DFT results

Compound, Case, Theory, Remark, Result
reaction of HF with SiHF₂–GeH₃ (model compound for SiGe) that cleaves the Si–Ge linkage in aqueous solution, "3 extra explicit H2O, [etchant] = 1 M, associative pathway", LC-ωPBE-D3(BJ)/SMD//B3LYP-D4, this method missed its lab check; ωB97M-V's barriers for Ge and SiGe are far above those from measured etch rates, Gibbs free energy barrier at 25 °C (largest rise from the reactants or any preceding minimum) 83.2 kJ mol⁻¹; common logarithm of the transition-state theory (TST) rate per bond per second in 1 molar etchant at 25 °C -1.8
aqueous cleavage of the Si-O bond of SiF2-O in the ring SiF2O(SiH2O)2 (a cluster model of strained SiO2) by water, "3 additional explicit water molecules, pure water, associative mechanism", r2SCAN-D4/SMD//B3LYP-D4, this method missed its lab check, Gibbs free energy barrier at 25 °C (largest rise from the reactants or any preceding minimum) 35.6 kJ mol⁻¹; log10 of the per-bond transition state theory rate in s⁻¹ at 25 °C in pure H2O 6.6
the aqueous cleavage of the Si-H bond of SiH(GeH3)F-H (a cluster model of SiGe) by HF, "3 further explicit waters, etchant at 1 mol/L, associative path", PBE0-D3(BJ)/SMD//B3LYP-D4, this method missed its lab check, Gibbs free energy barrier at 25 °C (largest rise from the reactants or any preceding minimum) 57.2 kJ mol⁻¹; common logarithm of the transition-state theory (TST) rate per bond per second in 1 molar etchant at 25 °C 2.8
aqueous cleavage of the Si-O bond of Si(OH)-O at a bridgehead of the cage Si(OSiH2O)3SiH (a cluster model of SiO2) by HF, "3 extra explicit H2O, [etchant] = 1 M, associative pathway", ωB97M-V/SMD//B3LYP-D4, this method missed its lab check, "Gibbs free energy barrier at 25 °C (largest rise from the reactants or any preceding minimum) 57.1 kJ mol⁻¹; common logarithm of the transition-state theory (TST) rate per bond per second in 1 molar etchant at 25 °C 2.8; log10 of the bimolecular Eyring rate constant per bond (L mol⁻¹ s⁻¹, 25 °C, dilute limit) 2.8"
aqueous cleavage of the Si-H bond of Si(OSiH3)(SiH3)(OH)-H (a cluster model of silicon with oxygen) by OH⁻, "microsolvated by 3 extra waters, 1 mol/L etchant, associative route, not the most favorable path found", PBE0-D3(BJ)/SMD//B3LYP-D4, this method missed its lab check, Gibbs free energy barrier at 25 °C (largest rise from the reactants or any preceding minimum) 44.9 kJ mol⁻¹
aqueous cleavage of the Ge-Si bond of Ge(OSiH3)(SiH3)2-SiH3 (a cluster model of SiGe under its native oxide) by F⁻, "3 extra explicit H2O, [etchant] = 1 M, associative pathway", ωB97M-V/C-PCM//B3LYP-D4, this method missed its lab check; ωB97M-V's barriers for Ge and SiGe are far above those from measured etch rates, Gibbs free energy barrier at 25 °C (largest rise from the reactants or any preceding minimum) 137.0 kJ mol⁻¹; common logarithm of the transition-state theory (TST) rate per bond per second in 1 molar etchant at 25 °C -11.2
"Si-Br hydrolysis of Si(SiH₃)₃-Br by H2O (halogen-etched Si cluster model, aqueous)", "3 additional explicit water molecules, pure water, associative mechanism", PBE0-D3(BJ)/SMD//B3LYP-D4, "this method missed its lab check; rough, as its top isn't a saddle", Gibbs free energy barrier at 25 °C (largest rise from the reactants or any preceding minimum) 26.8 kJ mol⁻¹; log10 of the per-bond transition state theory rate in s⁻¹ at 25 °C in pure H2O 8.1
reaction of H₂SO₄ with TaO(OH)₂–OTaO(OH)₂ (model compound for Ta₂O₅) that cleaves the Ta–O linkage in aqueous solution, "3 extra explicit H2O, [preassociated etchant] = 1 M, via initial coordination of the entering group to the metal", ωB97M-V/SMD//B3LYP-D4, "this method missed its lab check; the metal has fewer neighbors than in many solids, so may react far more easily than its film; the metal may hold too few waters; ωB97M-V's barriers on metals are below measured ones; forms with a further bridge, which can be much lower, were left out", "Gibbs free energy barrier at 25 °C (largest rise from the reactants or any preceding minimum) 60.2 kJ mol⁻¹; log10 k (Eyring, per bond, k in s⁻¹, 25 °C, 1 M preassociated etchant) 2.3"